Compound  Space group  System  Theory  Remark  Result
ordered PtGeTe0.5S0.5  P2_1, monoclinic  -  r2SCAN  -  atomic volume 19.1 Å³/atom
CsLuCdBr6  P312  -  r2SCAN  -  atomic volume 40.4 Å³/atom
Ba3Mg2Cu2P4  P-3m1, trigonal  -  HSE06  -  atomic volume 24.2 Å³/atom
ordered Hf0.5Zr0.5SiO4  I-4, tetragonal  biaxial ε_∥ = +2.4%, (001) plane  PET-OMat-S (machine-learned potential)  -  strain energy 16.36 meV atom⁻¹; mean in-plane stress (negative in compression) 10.54 GPa
Ca4YScSe6  C2/m, monoclinic  -  LDA  -  density of states N(E) averaged over approximately E_F ± 0.4 eV 0.388 states/eV per atom; mixing energy relative to Ca2ScSe3 and Ca2YSe3 in the Immm structure 0.633 meV atom⁻¹
Mg5Ni  P4/mmm, tetragonal  -  PET-OMat-S (machine-learned potential)  -  arithmetic mean of the Voigt and Reuss shear moduli 23.39 GPa; isotropic Young's modulus in the Voigt–Reuss–Hill (VRH) scheme 59.30 GPa; C11 76.13 GPa; C12 21.90 GPa; C13 35.15 GPa; C33 49.45 GPa
Cu2CdSnSTe3  Cm, monoclinic  -  HSE06  -  E_f -0.38 eV per atom
ordered Mg0.5Hg0.5S0.75Te0.25  Cmmm, orthorhombic  -  r2SCAN  -  bulk modulus K 69 GPa
silver tantalate  R-3c, rhombohedral  -  N12  -  E_f -1.97 eV per atom
Co2FeSn3  Cmmm, orthorhombic  -  SevenNet-0 (machine-learned potential)  not the ground state; without LO-TO splitting  highest phonon wavenumber at q = 0 (without LO–TO splitting) 258 cm^-1
CaInCrF6  P312, trigonal  -  PBEsol  -  direction-averaged hole mass m_h (harmonic mean) 2.739 m_0; arithmetic mean of the Voigt and Reuss shear moduli 10.03 GPa; isotropic Young's modulus in the Voigt–Reuss–Hill (VRH) scheme 27.28 GPa; C11 65.22 GPa; C12 45.03 GPa; C13 21.87 GPa
InCdGaF6  P312  +3.6% biaxial strain in the (0001) plane, other dimensions held  PBE0+SOC  -  calculated minimum direct band gap 4.861 eV
BaGa2PbO6  R-3, rhombohedral  -  r2SCAN  -  calculated minimum direct band gap 2.917 eV
Sn2CuIn  P4/mmm  -  OFR2  -  density of states N(E) averaged over approximately E_F ± 0.2 eV 0.426 states/eV per atom; mean Fermi speed 10.78 10⁵ m/s
Cu3Rh2Pt  P3m1, trigonal  -  PBEsol  -  bulk modulus K 225 GPa
AuInSTe  Cc, monoclinic  -  MACE-MPA-0 (machine-learned potential)  -  lowest zone-center optical phonon frequency (negative if imaginary) 18.40 cm^-1